First-principles data

Within HSE06 ΔSCF, an In atom (bonded to 4 O at 2.06 to 2.49 Å and 1 N at 2.17 Å; bonded to the added N; 6.0 Å into the amorphous InGa3Zn2O8 from the interface) at an O vacancy with added N (charge 0; spin moment 1 μB; 6.4 Å into the amorphous InGa3Zn2O8 from the interface) in a stack of amorphous InGa3Zn2O8 capped with amorphous HfO2 (remark: atoms' shifts narrowly missed their lab check; one small model of the interface; the mean of any spin-split line) is found to have an In 3d binding energy shift relative to the average inside the defect-free amorphous InGa3Zn2O8 of 0.07 eV. Within HSE06 ΔSCF on r2SCAN geometries, an In atom (with a share of the trapped electrons; neighbours O at 2.17, 2.30 and 2.51 Å; nearest metal Zn at 3.14 Å; 3.22 Å from the defect) at an O vacancy holding one H (charge -1; as H on metal; the missing O was bonded to 2 In, 1 Ga and 1 Zn; nearest metals Zn at 2.1 Å, Ga at 2.2 Å, In at 2.6 Å, Ga at 3.2 Å and In at 3.2 Å) in low-density a-InGaZnO4 (ρ = 4.75 g/cm³) (remark: not checked against measurements; a learned potential made the glass; it may ionize in a larger cell; metals trap two of the electrons, and in HSE06 such forms are almost never as stable as charge +1; includes a lasting rearrangement of the glass; without the cell's charged background, about 0.2 eV higher per unit of positive charge) is found to have an In 3d BE shift vs. mean In BE of the defect-free film of -1.15 eV. Within HSE06 ΔSCF on r2SCAN geometries, a metal with a share of the trapped electrons at an O vacancy holding one H (charge -1; with two electrons trapped on metals) in amorphous indium gallium zinc oxide with an atomic ratio of In:Ga:Zn = 1:4:1 (remark: not checked against measurements; a learned potential made the glass; without the cell's charged background, about 0.2 eV higher per unit of positive charge; some sites include a lasting rearrangement of the glass; most sites are probably less stable than at charge +1) is found to have an In 3d core-level shift (CLS) averaged over 4 In sites and referenced to the mean In binding energy in the defect-free film of -0.43 eV, an In 3d binding energy minus its mean value in the defect-free film (minimum over 4 In sites) of -0.86 eV and a shift in In 3d core-electron binding energy (ΔCEBE) from the In average of the film without defects, maximum of 4 indium sites of 0.08 eV. Within LAK ΔSCF on r2SCAN geometries, an In atom (with a share of the trapped electrons; neighbours O at 2.12, 2.16, 2.21, 2.35 and 2.63 Å; nearest metal In at 3.11 Å; 2.0 Å from the defect) at an O vacancy (charge 0; the missing O was bonded to 4 In; nearest metals In at 2.0 Å, In at 2.0 Å, In at 2.4 Å, In at 2.7 Å and In at 4.0 Å) in amorphous-phase In2O3 (remark: not checked against measurements; a learned potential made the glass; it may ionize in a larger cell) is found to have an In 3d BE shift vs. mean In BE of the defect-free film of -0.40 eV. Within r2SCAN ΔSCF, an In atom (with a share of the trapped electrons; neighbours O at 2.17, 2.25, 2.26, 2.28 and 2.42 Å; nearest metal In at 3.11 Å; 3.41 Å from the defect) at interstitial H (charge -1; as a hydroxyl; nearest metals In at 2.5 Å, In at 2.5 Å, In at 2.8 Å, In at 3.0 Å and In at 3.1 Å) in indium gallium oxide (amorphous, 3 In per 1 Ga) (remark: not checked against measurements; a learned potential made the glass; it may ionize in a larger cell; metals trap two of the electrons, and in HSE06 such forms are almost never as stable as charge +1; includes a lasting rearrangement of the glass; without the cell's charged background, about 0.2 eV higher per unit of positive charge) is found to have an In 3d BE shift vs. mean In BE of the defect-free film of -0.29 eV. The nearest metal to an H on metal at an O vacancy holding two H (charge 0) in amorphous indium gallium zinc oxide with an atomic ratio of In:Ga:Zn = 4:1:1 was studied in LAK ΔSCF on r2SCAN geometries (remark: not checked against measurements; a learned potential made the glass; most sites include a lasting rearrangement of the glass), where its In 3d core-level shift (CLS) averaged over 5 In sites and referenced to the mean In binding energy in the defect-free film equals 0.02 eV, its In 3d binding energy minus its mean value in the defect-free film (minimum over 5 In sites) equals -0.55 eV, its shift in In 3d core-electron binding energy (ΔCEBE) from the In average of the film without defects, maximum of 5 indium sites equals 0.35 eV and its 1-sigma scatter of the In 3d core-electron binding energy shift (ΔCEBE) across 5 sites where the atom concerned is indium equals 0.35 eV. Within HSE06 ΔSCF on r2SCAN geometries, an In atom (with a share of the trapped electrons; neighbours O at 2.10, 2.24 and 2.34 Å; nearest metal Zn at 2.96 Å; 3.68 Å from the defect) at interstitial H (charge -1; as a hydroxyl; nearest metals Zn at 2.4 Å, Zn at 2.4 Å, In at 2.6 Å, In at 2.7 Å and In at 2.9 Å) in amorphous In-Ga-Zn oxide (In:Ga:Zn = 3:1:2) (remark: not checked against measurements; a learned potential made the glass; the structure isn't a minimum in HSE06; it may ionize in a larger cell; metals trap two of the electrons, and in HSE06 such forms are almost never as stable as charge +1; includes a lasting rearrangement of the glass; without the cell's charged background, about 0.2 eV higher per unit of positive charge) is found to have an In 3d BE shift vs. mean In BE of the defect-free film of -0.33 eV. An In atom (neighbours O at 2.06, 2.10, 2.11, 2.14 and 2.17 Å; nearest metal Zn at 3.03 Å; 2.34 Å from the defect) at an O vacancy (charge +2; the missing O was bonded to 4 In; nearest metals In at 2.3 Å, In at 2.3 Å, In at 2.3 Å, In at 2.5 Å and In at 3.3 Å) in indium zinc oxide (amorphous, 1 In per 1 Zn) was studied in r2SCAN ΔSCF (remark: not checked against measurements; a learned potential made the glass; the structure isn't a minimum in HSE06; includes a lasting rearrangement of the glass; without the cell's charged background, about 0.2 eV higher per unit of positive charge), where its In 3d BE shift vs. mean In BE of the defect-free film equals -0.25 eV. Within HSE06 ΔSCF, an In atom (bonded to 5 O at 2.05 to 2.26 Å; 2.8 Å from the defect's centre; 2.4 Å into the amorphous In2O3 from the interface) at an O vacancy with added NH (charge +4; 1.3 Å into the amorphous In2O3 from the interface) in a stack of amorphous In2O3 capped with amorphous HfO2 (remark: atoms' shifts narrowly missed their lab check; one small model of the interface; includes a wider rearrangement of the stack; atoms move off their sites; the passivant doesn't stay bonded at the defect) is found to have an In 3d CLS vs. the same atom with the defect absent of 0.73 eV. An In atom (neighbours O at 2.01, 2.04, 2.12 and 2.31 Å; nearest metal Zn at 3.07 Å; 2.22 Å from the defect) at an O vacancy (charge +2; the missing O was bonded to 2 In and 1 Ga; nearest metals In at 2.2 Å, Ga at 2.5 Å, Zn at 3.2 Å, Zn at 3.3 Å and In at 3.3 Å) in amorphous indium gallium zinc oxide with an atomic ratio of In:Ga:Zn = 5:1:6 was studied in LAK ΔSCF on r2SCAN geometries (remark: not checked against measurements; a learned potential made the glass; includes a lasting rearrangement of the glass; without the cell's charged background, about 0.2 eV higher per unit of positive charge), where its In 3d BE shift vs. mean In BE of the defect-free film equals 0.51 eV. An In atom (with a share of the trapped electrons; neighbours O at 2.12, 2.18, 2.34 and 2.49 Å; nearest metal In at 2.79 Å; 3.41 Å from the defect) at interstitial H (charge -1; as a hydroxyl; nearest metals Ga at 2.4 Å, In at 2.4 Å, Ga at 2.4 Å, In at 2.7 Å and Ga at 2.7 Å) in amorphous In-Ga oxide (In:Ga = 2:1) was studied in HSE06 ΔSCF on r2SCAN geometries (remark: not checked against measurements; a learned potential made the glass; the structure isn't a minimum in HSE06; metals trap two of the electrons, and in HSE06 such forms are almost never as stable as charge +1; without the cell's charged background, about 0.2 eV higher per unit of positive charge), where its In 3d BE shift vs. mean In BE of the defect-free film equals -0.20 eV. An In atom (neighbours O at 2.05, 2.07, 2.17, 2.20 and 2.22 Å; nearest metal Zn at 2.92 Å; 2.39 Å from the defect) at an O vacancy (charge +2; the missing O was bonded to 1 In and 3 Zn; nearest metals Zn at 2.0 Å, Zn at 2.0 Å, Zn at 2.3 Å, In at 2.4 Å and In at 3.3 Å) in amorphous In-Ga-Zn oxide (In:Ga:Zn = 1:1:2) was studied in HSE06 ΔSCF on r2SCAN geometries (remark: not checked against measurements; a learned potential made the glass; includes a lasting rearrangement of the glass; without the cell's charged background, about 0.2 eV higher per unit of positive charge), where its In 3d BE shift vs. mean In BE of the defect-free film equals 0.48 eV.